r2SCAN+U+rVV10 predicts that the (1-10) surface of CoC8O4F4·4H2O [P-1] (ending in H over OH, half a plane of O, H and F) has a theoretical gap at face of 3.23 eV.
r2SCAN gives YZnPO(0001) surface [R3̄m] (outermost layer Zn, subsurface P) a theoretical gap at face of 1.56 eV.
r2SCAN+U gives Mn(SeO₃)₂(010) surface [P2₁/c] (outermost layer O, subsurface O, Se, O and Mn) a theoretical gap at face of 0.81 eV.
r2SCAN+rVV10 gives a (101̄)-oriented surface of yttrium scandium indium selenide YSc₂In₃Se₆ [C2/m] (outermost layer 2 Se, subsurface Se) a theoretical gap at face of 0.44 eV.
r2SCAN+rVV10 gives InSbS₃(001) surface [Pnma] (outermost layer S, subsurface Sb) a theoretical gap at face of 1.66 eV.
r2SCAN predicts that intermetallic Ba₂Sn(100) surface [Pnma] (outermost layer Ba, subsurface Ba and 2 Sn) has a theoretical gap at face of 0.25 eV.
r2SCAN gives a (100)-oriented surface of calcium zinc oxide CaZnO₂ [Pnma] (outermost layer O, subsurface CaZn) a theoretical gap at face of 1.15 eV.
r2SCAN predicts that orthorhombic perovskite YGaO₃(110) surface (outermost layer O, subsurface half a plane of O and Y) has a theoretical gap at face of 3.81 eV.
r2SCAN predicts that a (011̄2)-oriented surface of calcium zirconium oxide Ca₂Zr₇O₁₆ [R3̄] (outermost layer O, subsurface O, O, Zr and Ca) has a theoretical gap at face of 3.84 eV.
r2SCAN gives a (102)-oriented surface of lutetium molybdenum oxide Lu₂MoO₆ [I4̄2m] (outermost layer O (out of LuO₂), subsurface LuO (out of LuO₂) and MoO₂) a theoretical gap at face of 3.22 eV.
r2SCAN gives La₂(SO₄)₃(001) surface [C2/c] (outermost layer half a plane of O, subsurface O) a theoretical gap at face of 4.79 eV.
r2SCAN predicts that the (101) surface of BaMnAsF [P4/nmm] (ending in As over MnF) has a theoretical gap at face of 1.10 eV.
r2SCAN predicts that the (010) surface of Li3NbO4 [P2/c] (ending in Li over LiO2) has a theoretical gap at face of 4.29 eV.
r2SCAN+rVV10 gives the (001) surface of C7H14AgF3O3S4Si [P21] (ending in H over half a plane of H, H, C and 2 H) a theoretical gap at face of 3.66 eV.
r2SCAN+rVV10 predicts that Nd₂(C₂O₄)₃·6H₂O(001) surface [P1̄] (outermost layer H, subsurface CO) (remark: 4f levels left out) has a theoretical gap at face of 0.00 eV.
r2SCAN predicts that a (100)-oriented surface of barium zirconium oxide Ba₄Zr₃O₁₀ [I4/mmm] (outermost layer Ba₄Zr₃O₁₀, subsurface Ba₄Zr₃O₁₀) has a theoretical gap at face of 3.02 eV.
r2SCAN predicts that Ag₂Te₄O₁₁(010) surface [P1̄] (outermost layer 2 O, subsurface O) has a theoretical gap at face of 1.20 eV.
r2SCAN+rVV10 predicts that wurtzite GaSb(112̄0) surface [P6₃mc] (outermost layer GaSb, subsurface GaSb) has a theoretical gap at face of 0.42 eV.
r2SCAN gives ZrP₂S₆(101) surface [P4₂/m] (outermost layer 2 S, subsurface S) a theoretical gap at face of 1.90 eV.
r2SCAN gives a (001)-oriented surface of gallium vanadium oxide GaVO₄ [C2/m] (outermost layer 2 O, subsurface GaO) a theoretical gap at face of 2.44 eV.
r2SCAN predicts that a (010)-oriented surface of gadolinium gallium oxide Gd₃GaO₆ [Cmc2₁] (outermost layer 2 O, subsurface O and 3 Gd) has a theoretical gap at face of 3.28 eV.
r2SCAN+U+rVV10 gives MnSb₂F₁₂(011) surface [P1̄] (outermost layer F, subsurface F and F) a theoretical gap at face of 3.50 eV.
r2SCAN+U gives the (001) surface of RbVO(PO4) [P212121] (ending in O over 2 O) a theoretical gap at face of 1.62 eV.
r2SCAN gives ErAsTe(102) surface [Pnma] (outermost layer As, subsurface Te, Te, As and Er) (remark: 4f levels left out) a theoretical gap at face of 0.00 eV.